Ra3CoScO6 (#63) / r2SCAN / largest atomic magnetic moment 2.70 μB / saturation magnetic polarisation J_s 0.00 T / energy advantage of parallel spin alignment over the best alternative arrangement -7.1 meV per magnetic atom
HfCu2Si2 (#139) / r2SCAN / heat of formation -0.4 eV/atom
PtPbBi (#198) / r2SCAN+rVV10 / heat of formation -0.2 eV/atom
TlGaCl4 (#121) / r2SCAN+rVV10 / effective mass of electrons 2.89 m₀